DFT results

According to r2SCAN ΔSCF on r2SCAN+rVV10 geometries, a surface Zr atom (bonded to 6 O, and to Cl of the adsorbate; 1.3 Å below the adsorbate-free surface's top heavy atom; one of 4 alike) beside reacted WCl6 (split into Cl5W (on O and Zr) and Cl (on Zr)) on ZrO2(-111) (monoclinic, clean surface) (coverage = 0.75/nm2) (remark: its lab check passed, but had no case like this; other products may be lower; less sure for a transition metal in a compound) has a core-level Zr 3d5/2 binding-energy shift (relative to the substrate's own line) of 0.00 eV, an initial-state part of the Zr 3d5/2 shift (relative to the substrate's own line) of 0.02 eV and a final-state (screening) part of the Zr 3d5/2 shift (relative to the substrate's own line) of -0.02 eV.